Within r2SCAN+rVV10, RaBa(O$_2$)$_2$ (space group P4/nmm) is found to have an average volume per atom of 17 A^3/atom.
ScIrV2O8 (space group Pnnm) was studied in r2SCAN+U, where its average volume per atom equals 12 A^3/atom.
Fe5Ga3 (space group Cmmm) was studied in r²SCAN, where its average volume per atom equals 13 A^3/atom.
Li$_2$Ca$_6$YMg$_2$Co$_4$MnSi$_8$O$_{32}$ (space group P1) was studied in r²SCAN, where its average volume per atom equals 12 A^3/atom.